Computed values

According to r²SCAN with HSE06 band edges, interstitial Li in ZrO2 (P42/nmc) (remark: further charges may be stable) has an emission bandwidth at 300 K for hole capture by a center of charge 0 of 0.62 eV.

According to r²SCAN with HSE06 band edges, H_i in W2Bi2O9 (Pbcn) has a no. of unpaired electrons for defect charge +1 of 0.00, a no. of unpaired electrons for defect charge 0 of 1 and a no. of unpaired electrons for defect charge -1 of 0.00.